Computed values

| formula | symmetry | theory | result |
|---|---|---|---|
| hexagonal Sc$_{6}$RuGe$_{2}$ | P$\bar{6}$2m, No. 189 | r2SCAN meta-GGA | Ru atomic magnetic moment μ(Ru) -0.09 μ_B |
| triclinic K$_{3}$TiO$_{3}$(NH$_{2}$) | P$\bar{1}$, No. 2 | r2SCAN meta-GGA | E$_{form}$ -1.74 eV atom⁻¹ |
| monoclinic CuSc$_{6}$Se$_{5}$ | C2/m, No. 12 | r2SCAN meta-GGA | mean atoms-in-molecules (AIM) basin volume for Cu 27.6 Å3; mean atoms-in-molecules (AIM) basin volume for Sc 11.6 Å3; mean atoms-in-molecules (AIM) basin volume for Se 29.3 Å3 |
| MgCrO4 | C2/m | HSE06 hybrid DFT | theoretical direct gap E$_{g}$^dir 3.78 eV; theoretical band gap including spin-orbit coupling 3.78 eV |
| tetragonal Rb$_{2}$SrP$_{4}$O$_{12}$ | I$\bar{4}$, No. 82 | r2SCAN meta-GGA | mean Bader effective charge Q$_{B}$ of Rb 0.90 e; mean Bader effective charge Q$_{B}$ of Sr 1.73 e; mean Bader effective charge Q$_{B}$ of P 3.85 e; mean Bader effective charge Q$_{B}$ of O -1.58 e |
| orthorhombic RbBeVSe$_{3}$ | Cmcm, No. 63 | r2SCAN meta-GGA | first-neighbor distance r(Be–Se) 2.23 Å; first-neighbor distance r(V–Se) 2.58 Å; first-neighbor distance r(Rb–Se) 3.43 Å |
| tetragonal MgCu$_{6}$Si$_{2}$ | P4/mmm, No. 123 | r2SCAN meta-GGA | theoretical VBM–CBM gap 0.00 eV |
| WFe3Al2 | P4/mmm | r2SCAN meta-GGA | W 5d orbital occupancy per atom 5.0; mean energy of the filled tungsten 5d states measured from the Fermi level -2.70 eV; Fe 3d orbital occupancy per atom 6.9; mean energy of the filled iron 3d states measured from the Fermi level -2.27 eV; Al 3p orbital occupancy per atom 2.5; mean energy of the filled aluminum 3p states measured from the Fermi level -3.91 eV |
| CsYZnCl6 | P312 | r2SCAN+rVV10 shifted to the HSE06 gap | n(E ⊥ c) at 589 nm 1.68; n$_{c}$(589 nm) 1.67 |
| tetragonal La$_{2}$Cu$_{4}$SnGe$_{3}$ | P$\bar{4}$m2, No. 115 | r2SCAN meta-GGA | theoretical band gap including spin-orbit coupling 0.00 eV |
| tetragonal Ti$_{3}$Ga$_{2}$ | P4/mbm, No. 127 | r2SCAN meta-GGA | bulk modulus K 122 GPa |
| hexagonal ErZnTl | P6$_{3}$/mmc, No. 194 | r2SCAN meta-GGA | real dielectric function ε$_{1}$(633 nm) -3.8; ε$_{2}$ at 633 nm 18 |
| rhombohedral Cu$_{2}$SF | R$\bar{3}$m, No. 166 | r2SCAN meta-GGA | mean atoms-in-molecules (AIM) basin volume for Cu 12.7 Å3; mean atoms-in-molecules (AIM) basin volume for S 21.3 Å3; mean atoms-in-molecules (AIM) basin volume for F 18.8 Å3 |
| orthorhombic Mg$_{3}$NiPt$_{2}$ | Cmmm, No. 65 | r2SCAN meta-GGA | PDOS(E$_{F}$) of nickel 3d orbitals per eV per atom of Ni 0.29; PDOS(E$_{F}$) of platinum 5d orbitals per eV per atom of Pt 0.10 |
| hexagonal Rb$_{8}$O$_{3}$Br$_{2}$ | P6$_{3}$mc, No. 186 | r2SCAN+rVV10 | first-neighbor distance r(Rb–O) 2.69 Å; first-neighbor distance r(Rb–Br) 3.26 Å |
| triclinic Ca$_{4}$AlTi$_{3}$Si$_{4}$O$_{19}$F | P$\bar{1}$, No. 2 | r2SCAN meta-GGA | O 2p orbital occupancy per atom 5.1; barycentre of the filled part of the O 2p band referenced to the valence band edge E$_{v}$ -2.24 eV; F 2p orbital occupancy per atom 5.7; barycentre of the filled part of the F 2p band referenced to the valence band edge E$_{v}$ -5.19 eV |
| hexagonal Y$_{4}$C$_{2}$TeS | P$\bar{6}$m2, No. 187 | r2SCAN meta-GGA | elastic stiffness C11 180 GPa; elastic stiffness C12 54.8 GPa; elastic stiffness C13 56.3 GPa; elastic stiffness C33 206 GPa; elastic stiffness C44 67.9 GPa |
| Fe4Rh5Pt | P4/mmm | r2SCAN meta-GGA | ε$_{2}$^inter(3 eV) 22; ε$_{2}$^inter(5 eV) 6.3 |
| tetragonal Ca$_{2}$Pd$_{4}$Sn$_{3}$Ge | P$\bar{4}$m2, No. 115 | r2SCAN meta-GGA | PDOS(E$_{F}$) of calcium 3d orbitals per eV per atom of Ca 0.35; PDOS(E$_{F}$) of palladium 4d orbitals per eV per atom of Pd 0.25; PDOS(E$_{F}$) of tin 5s orbitals per eV per atom of Sn 0.048; PDOS(E$_{F}$) of tin 5p orbitals per eV per atom of Sn 0.53; PDOS(E$_{F}$) of germanium 4s orbitals per eV per atom of Ge 0.076; PDOS(E$_{F}$) of germanium 4p orbitals per eV per atom of Ge 0.43 |
| cubic TiTaCrMn | F$\bar{4}$3m, No. 216 | r2SCAN meta-GGA | magnetization M 0.42 μB/atom |
| Sc2RhPd | P4/mmm | r2SCAN meta-GGA | mean atoms-in-molecules (AIM) basin volume for Sc 10.5 Å3; mean atoms-in-molecules (AIM) basin volume for Rh 23.9 Å3; mean atoms-in-molecules (AIM) basin volume for Pd 23.9 Å3 |
| orthorhombic Sc$_{2}$NiSi$_{3}$ | Fmmm, No. 69 | r2SCAN meta-GGA | ε$_{2}$^inter(3 eV) 14; ε$_{2}$^inter(5 eV) 11 |
| triclinic cobalt pyroborate | P$\bar{1}$, No. 2 | r2SCAN+U | Co 3d orbital occupancy per atom 7.2; barycentre of the filled part of the Co 3d band referenced to the valence band edge E$_{v}$ -2.51 eV; B 2p orbital occupancy per atom 1.1; barycentre of the filled part of the B 2p band referenced to the valence band edge E$_{v}$ -5.81 eV; O 2p orbital occupancy per atom 5.1; barycentre of the filled part of the O 2p band referenced to the valence band edge E$_{v}$ -4.08 eV |
| monoclinic K$_{5}$LiBr$_{6}$ | C2/m, No. 12 | r2SCAN+rVV10 | E$_{form}$ -1.91 eV atom⁻¹ |
| tetragonal RaLa$_{2}$FeS$_{5}$ | I4/mcm, No. 140 | r2SCAN meta-GGA | CBM effective mass 5.60 m_0 |
| hexagonal Zr$_{4}$ZnC$_{2}$S | P$\bar{6}$m2, No. 187 | r2SCAN meta-GGA | main component V$_{zz}$ of the EFG tensor at S 2.78 ×10²¹ V/m²; S quadrupolar asymmetry parameter η$_{Q}$ 0.00; modulus of the sulfur nuclear quadrupole coupling e²Qq/h 4.67 MHz; position of the highest-frequency peak in the sulfur NQR spectrum 2.33 MHz |
| orthorhombic Zr$_{6}$NbRh$_{5}$ | Immm, No. 71 | r2SCAN meta-GGA | first-neighbor distance r(Zr–Rh) 2.82 Å; first-neighbor distance r(Zr–Nb) 2.86 Å |
| orthorhombic YFeAl$_{2}$ | Cmcm, No. 63 | r2SCAN meta-GGA | modulus of rigidity 51.5 GPa; E-modulus 129 GPa; Poisson's ratio 0.25; mass density 4.47 g/cc; bulk modulus B 84.5 GPa; universal anisotropy factor A$_{U}$ 0.78 |
| tetragonal Cu$_{2}$IBr | I$\bar{4}$2d, No. 122 | r2SCAN+rVV10 | electron DOS effective mass 0.19 m_0; conduction-band effective DOS at 300 K 2.1e+18 per cm³; energy difference between the first and second conduction bands 1.65 eV; hole effective mass 1.1 m_0; effective hole mass for density of states calculations 2.6 m_0; N$_{v}$ at 300 K 1e+20 per cm³ |
| monoclinic La$_{2}$Pt$_{4}$Ge$_{3}$P | Pm, No. 6 | r2SCAN meta-GGA | CIELAB lightness 70; CIE a* 6; CIELAB yellow-blue coordinate b* -3; chroma C* 7 |
| ScMg3Cu8 | P3m1 | r2SCAN meta-GGA | product of resistivity and electron mean free path along the least favourable axis 19.9 ×10⁻¹⁶ Ω m² |
| WCo2Ir | Ama2 | r2SCAN meta-GGA | E$_{form}$ -0.07 eV atom⁻¹ |